Relaxed structures from a DFT study of N on Se's site at the Se core of the 30° Shockley partial in ZnSe (F-43m)

They can include metastable forms and reference structures, such as a clean host or a free molecule. Learned potentials proposed many of the starting structures, and made any amorphous part.

The defect in the dipole's cell (NSe287Zn288, charge +1), relaxed in r2SCAN:
576
Lattice="21.4935 -19.6491 0.9503 20.2659 19.6491 -1.1305 0 0 16.0278" pbc="T T T"
Se 11.014 9.377 -0.542
Zn 27.236 10.245 -0.52
Se 27.244 12.679 -0.477
Se 15.687 6.104 -0.389
Se 22.65 6.12 -0.353
Zn 17.998 6.915 -0.354
Zn 24.942 6.962 -0.413
Se 17.989 9.377 -0.381
Se 24.935 9.405 -0.428
Zn 13.338 10.182 -0.442
Zn 20.301 10.202 -0.376
Se 13.362 12.659 -0.436
Zn 15.693 13.461 -0.361
Zn 22.636 13.493 -0.38
Zn 22.691 3.671 -0.276
Se 20.322 12.66 -0.35
Se 22.689 15.949 -0.302
Zn 18.087 16.76 -0.261
Se 25.223 -0.427 -0.081
Zn 27.47 0.459 -0.104
Zn 25.41 -2.884 0.111
Se 30.204 -3.628 0.227
Se 13.915 -6.95 0.329
Zn 30.187 -6.132 0.32
Zn 11.563 -2.858 0.255
Zn 9.302 -6.18 0.528
Se 9.301 -3.755 0.593
Zn 32.557 -2.917 0.574
Se 37.243 -3.72 0.665
Zn 4.742 -2.859 0.769
Se 39.712 -0.426 0.819
Se 4.899 -0.405 0.939
Se 32.771 -0.42 0.863
Zn 9.466 0.358 0.924
Zn 37.427 0.416 0.864
Zn 2.6 0.428 0.993
Se 37.591 2.865 1.061
Zn 5.137 3.683 1.205
Zn 33.081 3.79 1.204
Se 33.066 6.206 1.271
Zn 30.735 0.663 1.399
Se 9.828 2.785 1.351
Zn 7.525 6.907 1.398
Se 30.751 3.029 1.451
Zn 12.216 3.505 1.521
Se 12.178 6.019 1.514
Zn 28.403 7.018 1.459
Se 28.404 9.443 1.472
Zn 26.091 13.492 1.541
Se 26.121 6.15 1.586
Zn 14.486 6.879 1.6
Zn 21.48 6.937 1.65
Se 14.496 9.357 1.568
Se 21.465 9.39 1.626
Zn 16.817 10.177 1.619
Zn 23.771 10.22 1.583
Se 16.845 12.646 1.641
Se 23.78 12.668 1.614
Se 16.932 2.838 1.703
Se 23.877 2.85 1.735
Zn 19.226 3.658 1.736
Zn 26.141 3.713 1.657
Se 19.177 6.114 1.659
Zn 19.167 13.472 1.659
Se 19.225 15.933 1.734
Zn 21.549 16.774 1.714
Se 14.816 -0.429 1.827
Se 21.727 -0.42 1.895
Se 28.696 -0.412 1.924
Zn 17.107 0.376 1.869
Zn 24.014 0.404 1.895
Se 24.277 -16.768 2.116
Zn 19.65 -15.94 2.138
Se 19.598 -3.677 2.067
Se 26.63 -3.675 2.138
Zn 14.99 -2.859 2.09
Zn 21.899 -2.868 2.064
Se 19.703 -13.489 2.209
Se 26.67 -13.505 2.233
Zn 22.027 -12.668 2.191
Se 22.04 -10.212 2.207
Zn 17.407 -9.366 2.237
Zn 24.362 -9.406 2.224
Se 17.361 -6.921 2.198
Se 24.35 -6.943 2.184
Zn 19.674 -6.124 2.165
Zn 26.67 -6.149 2.23
Zn 28.954 -2.899 2.185
Zn 15.122 -12.638 2.293
Se 29.023 -10.258 2.315
Se 15.1 -10.205 2.325
Se 31.357 -6.955 2.345
Zn 12.746 -6.134 2.333
Se 12.698 -3.708 2.277
Zn 31.345 -9.445 2.397
Zn 10.457 -9.404 2.48
Se 10.445 -6.977 2.526
Zn 33.694 -6.182 2.513
Se 33.741 -3.7 2.581
Zn 8.171 -2.918 2.61
Zn 36.096 -2.903 2.672
Se 5.851 -3.714 2.754
Se 8.348 -0.521 2.84
Zn 40.88 0.423 2.832
Se 36.247 -0.434 2.854
Zn 33.997 0.459 2.889
Se 1.411 -0.414 2.969
Zn 6.087 0.403 2.978
Zn 36.481 3.718 3.078
Se 6.302 2.848 3.215
Se 34.155 2.886 3.187
Zn 31.906 7.014 3.292
Zn 8.697 3.53 3.386
Se 8.687 6.039 3.405
Se 29.585 6.225 3.449
Zn 29.545 3.816 3.471
Zn 11.013 6.867 3.499
Se 11.013 9.358 3.459
Zn 27.232 10.237 3.489
Se 27.228 12.668 3.533
Se 13.415 2.809 3.61
Se 15.683 6.098 3.618
Zn 24.946 6.962 3.595
Se 17.987 9.378 3.627
Se 24.931 9.403 3.58
Zn 13.335 10.176 3.562
Zn 20.301 10.202 3.631
Se 13.361 12.653 3.57
Zn 15.692 13.46 3.644
Zn 22.634 13.49 3.628
Se 27.322 2.883 3.665
Zn 15.733 3.634 3.681
Zn 22.706 3.677 3.734
Se 22.654 6.124 3.656
Zn 17.996 6.917 3.654
Se 20.319 12.66 3.657
Se 22.681 15.945 3.705
Zn 18.087 16.761 3.746
Zn 13.626 0.362 3.811
Se 20.419 2.848 3.752
Se 18.279 -0.42 3.904
Se 25.216 -0.427 3.919
Zn 20.57 0.4 3.899
Zn 27.465 0.457 3.899
Se 11.354 -0.543 3.97
Se 20.784 -16.773 4.133
Zn 23.118 -15.943 4.12
Se 16.134 -3.68 4.121
Se 23.099 -3.681 4.083
Zn 18.43 -2.866 4.067
Zn 25.409 -2.884 4.117
Se 23.177 -13.487 4.193
Zn 18.564 -12.654 4.219
Zn 25.508 -12.678 4.226
Se 18.559 -10.205 4.238
Se 25.529 -10.214 4.235
Zn 20.877 -9.395 4.21
Se 20.849 -6.943 4.173
Se 27.862 -6.939 4.25
Zn 16.208 -6.122 4.217
Zn 23.163 -6.139 4.177
Se 30.203 -3.627 4.235
Se 16.246 -13.489 4.284
Zn 13.939 -9.394 4.338
Zn 27.859 -9.418 4.299
Se 13.908 -6.961 4.328
Zn 30.188 -6.132 4.329
Zn 11.539 -2.925 4.312
Se 11.625 -10.21 4.467
Zn 9.277 -6.183 4.549
Se 9.255 -3.761 4.623
Zn 32.557 -2.917 4.582
Se 37.243 -3.721 4.672
Zn 4.734 -2.869 4.781
Se 39.716 -0.425 4.827
Se 4.854 -0.413 4.928
Se 32.769 -0.42 4.87
Zn 37.43 0.416 4.872
Zn 2.57 0.433 4.98
Se 37.592 2.866 5.069
Zn 5.123 3.69 5.204
Zn 33.08 3.788 5.212
Se 33.064 6.204 5.279
Zn 30.731 0.66 5.405
Zn 7.521 6.921 5.373
Se 9.914 2.783 5.458
Se 30.749 3.026 5.459
Se 12.194 6.09 5.537
Zn 28.405 7.015 5.468
Se 28.403 9.44 5.48
Zn 12.229 3.619 5.596
Se 26.124 6.15 5.595
Zn 14.513 6.906 5.613
Se 14.505 9.376 5.576
Se 21.464 9.391 5.634
Zn 16.824 10.19 5.628
Zn 23.77 10.221 5.592
Se 16.849 12.655 5.648
Se 23.778 12.668 5.623
Zn 26.088 13.496 5.552
Se 16.93 2.846 5.715
Se 23.883 2.851 5.746
Zn 19.234 3.66 5.743
Zn 26.147 3.715 5.666
Se 19.175 6.116 5.667
Zn 21.479 6.939 5.657
Zn 19.171 13.478 5.666
Se 19.228 15.938 5.741
Zn 21.552 16.78 5.723
Se 14.787 -0.42 5.913
Se 21.753 -0.421 5.922
Se 28.69 -0.412 5.93
Zn 10.306 0.349 5.907
Zn 17.089 0.396 5.884
Zn 24.036 0.407 5.911
Se 24.267 -16.766 6.119
Zn 19.65 -15.937 6.146
Se 19.608 -3.68 6.083
Se 26.627 -3.675 6.145
Zn 14.973 -2.859 6.123
Zn 21.91 -2.872 6.076
Se 19.702 -13.485 6.218
Se 26.667 -13.499 6.228
Zn 22.027 -12.667 6.2
Se 22.038 -10.211 6.216
Zn 24.361 -9.405 6.233
Se 17.371 -6.94 6.224
Se 24.346 -6.942 6.192
Zn 19.68 -6.129 6.175
Zn 26.668 -6.15 6.24
Zn 28.952 -2.898 6.191
Zn 15.12 -12.641 6.3
Se 15.098 -10.208 6.333
Se 29.023 -10.25 6.31
Zn 17.41 -9.383 6.251
Zn 12.75 -6.167 6.346
Se 12.703 -3.737 6.298
Zn 31.351 -9.454 6.401
Se 31.359 -6.961 6.35
Zn 10.457 -9.414 6.487
Se 10.445 -6.988 6.529
Zn 33.694 -6.185 6.519
Se 33.741 -3.701 6.587
Zn 8.156 -2.878 6.661
Zn 36.096 -2.905 6.679
Se 5.846 -3.711 6.766
Zn 40.887 0.421 6.842
Se 8.213 -0.449 6.885
Se 36.246 -0.436 6.86
Zn 5.985 0.465 6.943
Zn 33.997 0.459 6.895
Se 1.422 -0.41 6.983
Zn 36.481 3.719 7.085
Se 6.291 2.894 7.212
Se 34.155 2.886 7.194
Zn 31.907 7.015 7.301
Zn 8.682 3.658 7.382
Se 8.674 6.121 7.402
Zn 29.547 3.816 7.48
Se 29.586 6.225 7.458
Zn 11.02 6.882 7.537
Se 11.016 9.371 7.475
Zn 27.235 10.242 7.497
Se 27.236 12.675 7.539
Se 13.452 2.831 7.641
Se 15.691 6.113 7.632
Zn 24.947 6.964 7.603
Se 17.99 9.385 7.636
Se 24.934 9.405 7.587
Zn 13.338 10.181 7.574
Zn 20.303 10.207 7.641
Se 13.363 12.657 7.578
Zn 22.635 13.495 7.637
Se 27.324 2.883 7.675
Zn 15.76 3.653 7.718
Zn 22.705 3.677 7.742
Se 22.655 6.125 7.663
Zn 18.003 6.926 7.667
Se 20.321 12.663 7.666
Zn 15.693 13.461 7.654
Se 22.684 15.949 7.714
Se 20.418 2.849 7.76
Zn 18.087 16.761 7.753
Se 18.273 -0.417 7.909
Se 25.218 -0.425 7.939
Zn 20.566 0.4 7.91
Zn 27.467 0.457 7.912
Se 11.478 -0.469 8.012
Zn 13.732 0.406 8.001
Se 20.786 -16.773 8.14
Zn 23.119 -15.944 8.13
Se 16.134 -3.679 8.135
Se 23.1 -3.679 8.098
Zn 18.429 -2.862 8.079
Zn 25.41 -2.882 8.127
Se 23.181 -13.488 8.2
Zn 18.562 -12.651 8.231
Zn 25.516 -12.685 8.235
Se 25.532 -10.219 8.241
Zn 20.876 -9.393 8.22
Se 20.848 -6.94 8.187
Zn 16.208 -6.121 8.233
Zn 23.162 -6.137 8.187
Se 30.203 -3.628 8.239
Se 16.245 -13.487 8.293
Se 18.557 -10.202 8.258
Zn 13.94 -9.397 8.349
Zn 27.864 -9.43 8.308
Se 13.911 -6.965 8.344
Se 27.864 -6.947 8.256
Zn 30.188 -6.133 8.332
Zn 11.55 -2.891 8.307
Se 11.625 -10.21 8.476
Zn 9.29 -6.182 8.552
Se 9.281 -3.758 8.619
Zn 32.557 -2.917 8.588
Se 37.243 -3.72 8.68
Zn 4.737 -2.857 8.789
Se 39.712 -0.425 8.832
Se 32.772 -0.42 8.877
Zn 37.428 0.416 8.877
Se 4.873 -0.405 8.952
Zn 9.401 0.343 9.015
Zn 2.585 0.43 9.006
Se 37.591 2.865 9.075
Zn 5.132 3.685 9.225
Zn 33.082 3.791 9.22
Se 33.067 6.207 9.287
Zn 30.736 0.663 9.414
Se 9.829 2.779 9.382
Zn 7.523 6.909 9.416
Se 30.752 3.029 9.467
Zn 28.404 7.018 9.475
Se 28.405 9.443 9.488
Zn 12.222 3.504 9.648
Se 12.175 6.02 9.553
Se 26.122 6.15 9.603
Zn 14.483 6.88 9.626
Se 14.496 9.358 9.584
Se 21.466 9.391 9.641
Zn 16.816 10.178 9.638
Zn 23.772 10.221 9.599
Se 23.78 12.668 9.63
Zn 26.092 13.496 9.559
Se 16.939 2.841 9.736
Zn 26.143 3.714 9.674
Se 19.18 6.117 9.675
Zn 21.481 6.939 9.666
Se 16.845 12.646 9.657
Zn 19.166 13.472 9.675
Se 19.224 15.933 9.749
Zn 21.548 16.775 9.73
Se 23.879 2.851 9.755
Zn 19.23 3.661 9.754
Se 21.728 -0.417 9.946
Se 28.696 -0.411 9.939
Zn 17.13 0.38 9.929
Zn 24.017 0.405 9.924
Se 14.847 -0.417 10.047
Se 24.271 -16.766 10.13
Se 19.601 -3.673 10.096
Zn 21.903 -2.866 10.087
Zn 19.649 -15.939 10.151
Se 19.704 -13.488 10.224
Se 26.668 -13.502 10.245
Zn 22.028 -12.667 10.205
Se 22.04 -10.212 10.222
Zn 24.362 -9.405 10.237
Se 24.35 -6.943 10.197
Zn 19.673 -6.12 10.187
Zn 26.67 -6.148 10.243
Se 26.63 -3.674 10.152
Zn 14.99 -2.856 10.152
Zn 28.954 -2.899 10.198
Zn 15.122 -12.636 10.31
Se 29.022 -10.256 10.327
Se 15.1 -10.203 10.345
Zn 17.406 -9.359 10.268
Se 17.359 -6.913 10.254
Se 12.7 -3.711 10.305
Zn 31.344 -9.443 10.41
Se 31.357 -6.953 10.357
Zn 12.747 -6.134 10.351
Zn 10.458 -9.404 10.495
Se 10.446 -6.978 10.54
Zn 33.694 -6.181 10.526
Se 33.741 -3.699 10.594
Zn 8.164 -2.881 10.637
Zn 36.097 -2.903 10.686
Se 5.851 -3.713 10.771
Zn 40.877 0.422 10.847
Se 8.331 -0.506 10.95
Se 36.249 -0.434 10.869
Zn 33.999 0.46 10.903
Se 1.407 -0.414 10.988
Zn 6.085 0.389 10.979
Zn 36.482 3.719 11.092
Se 6.293 2.844 11.227
Se 34.156 2.887 11.201
Zn 31.909 7.021 11.308
Zn 8.688 3.527 11.408
Se 8.682 6.041 11.42
Zn 29.547 3.82 11.486
Se 29.588 6.229 11.465
Zn 11.004 6.88 11.524
Se 11.01 9.369 11.475
Zn 27.236 10.242 11.505
Se 27.239 12.674 11.547
Se 15.68 6.09 11.633
Zn 24.944 6.963 11.611
Se 17.987 9.372 11.643
Se 24.934 9.404 11.595
Zn 13.334 10.178 11.577
Zn 20.299 10.199 11.647
Se 13.361 12.656 11.584
Zn 22.634 13.49 11.644
Se 13.445 2.692 11.67
Se 27.324 2.885 11.682
Zn 15.699 3.621 11.723
Se 22.652 6.122 11.672
Zn 17.991 6.908 11.673
Se 20.319 12.657 11.673
Zn 15.692 13.461 11.659
Se 22.682 15.944 11.72
Se 20.411 2.844 11.77
Zn 22.697 3.674 11.752
Zn 18.087 16.761 11.761
Se 25.221 -0.427 11.941
Zn 20.522 0.396 11.944
Zn 27.469 0.459 11.916
Se 11.541 -0.512 12.026
Se 18.227 -0.404 11.987
Se 20.782 -16.774 12.147
Zn 23.115 -15.943 12.133
Se 23.102 -3.681 12.103
Zn 25.411 -2.884 12.134
Zn 18.406 -2.842 12.082
Se 23.177 -13.487 12.206
Zn 18.565 -12.654 12.235
Zn 25.507 -12.677 12.24
Se 25.53 -10.213 12.247
Zn 20.879 -9.393 12.226
Se 20.852 -6.941 12.191
Zn 23.165 -6.138 12.192
Se 16.105 -3.61 12.202
Se 30.204 -3.625 12.247
Se 16.248 -13.488 12.3
Se 18.562 -10.206 12.259
Zn 27.859 -9.416 12.311
Se 13.911 -6.945 12.347
Se 27.863 -6.938 12.262
Zn 16.191 -6.052 12.263
Zn 30.188 -6.129 12.341
Zn 13.912 0.163 12.338
Zn 13.942 -9.377 12.356
Zn 11.556 -2.883 12.362
Se 11.629 -10.203 12.481
Zn 9.29 -6.171 12.566
Se 9.277 -3.752 12.632
Zn 32.558 -2.916 12.595
Se 37.244 -3.72 12.686
Zn 4.735 -2.866 12.795
Se 39.717 -0.425 12.845
Se 4.852 -0.411 12.946
Se 32.771 -0.419 12.883
Zn 37.431 0.416 12.887
Zn 2.571 0.433 12.998
Se 37.593 2.865 13.083
Zn 5.121 3.688 13.213
Zn 33.082 3.792 13.226
Se 33.066 6.208 13.293
Zn 30.734 0.664 13.419
Zn 7.516 6.925 13.384
Se 9.925 2.788 13.46
Se 30.752 3.03 13.473
Se 12.193 6.091 13.544
Zn 28.408 7.026 13.481
Se 28.415 9.452 13.494
Zn 12.263 3.616 13.583
Se 26.126 6.154 13.609
Zn 14.509 6.905 13.622
Se 14.505 9.377 13.589
Se 21.459 9.378 13.648
Zn 16.824 10.188 13.641
Zn 23.765 10.216 13.605
Se 23.781 12.666 13.637
Zn 26.092 13.497 13.564
Se 16.888 2.765 13.723
Zn 26.145 3.717 13.681
Se 19.16 6.08 13.68
Zn 21.46 6.921 13.671
Se 16.849 12.653 13.662
Zn 19.171 13.477 13.68
Zn 21.553 16.779 13.737
Se 23.881 2.852 13.761
Zn 19.18 3.607 13.755
Se 19.229 15.937 13.756
Se 21.746 -0.424 13.94
Se 28.695 -0.411 13.945
Zn 10.334 0.342 13.87
Zn 16.694 0.251 13.891
Zn 24.028 0.407 13.926
N 14.86 -0.436 13.957
Se 24.264 -16.765 14.133
Se 19.598 -3.672 14.099
Zn 21.897 -2.875 14.091
Zn 14.944 -2.391 14.104
Zn 19.651 -15.94 14.16
Se 19.705 -13.489 14.231
Se 26.665 -13.499 14.242
Zn 22.029 -12.669 14.215
Se 22.042 -10.213 14.23
Zn 24.364 -9.406 14.248
Se 17.371 -6.927 14.238
Se 24.35 -6.944 14.206
Zn 19.678 -6.113 14.189
Se 26.631 -3.676 14.16
Zn 28.954 -2.898 14.206
Zn 15.121 -12.635 14.314
Se 15.1 -10.202 14.347
Se 29.02 -10.246 14.324
Zn 17.408 -9.369 14.265
Zn 26.67 -6.15 14.254
Se 12.785 -3.662 14.312
Zn 31.347 -9.445 14.415
Se 31.358 -6.955 14.364
Zn 12.785 -6.094 14.362
Zn 10.47 -9.389 14.5
Se 10.478 -6.96 14.54
Zn 33.694 -6.183 14.533
Se 33.741 -3.7 14.601
Zn 8.173 -2.882 14.662
Zn 36.096 -2.904 14.693
Se 5.857 -3.708 14.777
Se 8.243 -0.448 14.87
Se 36.246 -0.435 14.874
Zn 40.891 0.42 14.86
Zn 6.006 0.462 14.947
Zn 33.997 0.46 14.909
Se 1.427 -0.41 15.003
Zn 36.481 3.719 15.098
Se 6.294 2.892 15.22
Se 34.156 2.887 15.207
Zn 31.908 7.022 15.314
Zn 8.683 3.66 15.369
Se 8.673 6.123 15.411
Zn 13.923 0.251 15.53
Zn 29.547 3.82 15.492
Se 29.587 6.229 15.471
Zn 11.018 6.89 15.534
Se 13.463 2.752 15.594
Se 27.325 2.885 15.688
Zn 15.736 3.642 15.691
Se 20.403 2.841 15.77
Se 18.208 -0.416 15.868
Zn 20.504 0.39 15.898
Se 11.567 -0.441 15.984
Zn 23.121 -15.945 16.145
Se 23.102 -3.682 16.108
Se 16.092 -3.622 16.074
Zn 18.393 -2.846 16.093
Se 20.787 -16.774 16.156
Se 23.182 -13.49 16.215
Zn 18.564 -12.655 16.241
Zn 25.516 -12.686 16.249
Zn 20.878 -9.393 16.231
Se 20.852 -6.942 16.196
Zn 16.195 -6.059 16.219
Zn 23.164 -6.138 16.2
Se 16.246 -13.488 16.305
Se 18.561 -10.206 16.262
Se 25.532 -10.22 16.257
Zn 27.864 -9.43 16.324
Se 27.864 -6.947 16.272
Zn 13.942 -9.382 16.36
Se 11.628 -10.202 16.489
